Calculated properties

At the r²SCAN level, hafnium zirconium antimonide (HfZrSb) in I4/mmm shows a K0 of 119 GPa.